DFT results

Crystal, Symmetry, Functional, Result
Ca₄Sn₃Te₇, "R3̄m, No. 166", HSE06 with spin-orbit coupling, difference between the direct and fundamental band gaps (HSE06+SOC) 0.00 eV; HSE06 band gap reduction due to spin-orbit coupling 0.20 eV
ordered BSe₀.₅S₀.₅, "R3m, No. 160", HSE06 with spin-orbit coupling, difference between the direct and fundamental band gaps (HSE06+SOC) 1.28 eV; HSE06 band gap reduction due to spin-orbit coupling 0.02 eV
thallium bismuth sulfide, "C2/m, No. 12", HSE06 with spin-orbit coupling, difference between the direct and fundamental band gaps (HSE06+SOC) 0.02 eV; HSE06 band gap reduction due to spin-orbit coupling 0.42 eV
AgBiO₂, "C2/c, No. 15", HSE06 with spin-orbit coupling, difference between the direct and fundamental band gaps (HSE06+SOC) 0.00 eV; HSE06 band gap reduction due to spin-orbit coupling 0.05 eV
Au₃TaTe₄, "P4̄3m, No. 215", HSE06 with spin-orbit coupling, difference between the direct and fundamental band gaps (HSE06+SOC) 0.25 eV; HSE06 band gap reduction due to spin-orbit coupling 0.10 eV
BaPbSeBrF, "P4/nmm, No. 129", HSE06 with spin-orbit coupling, difference between the direct and fundamental band gaps (HSE06+SOC) 0.03 eV
Cd3ZnTe4, P63mc, HSE06 with spin-orbit coupling, difference between the direct and fundamental band gaps (HSE06+SOC) 0.00 eV; HSE06 band gap reduction due to spin-orbit coupling 0.30 eV
MgGe₂Te₃, "P3̄m1, No. 164", HSE06 with spin-orbit coupling, difference between the direct and fundamental band gaps (HSE06+SOC) 0.56 eV; HSE06 band gap reduction due to spin-orbit coupling 0.07 eV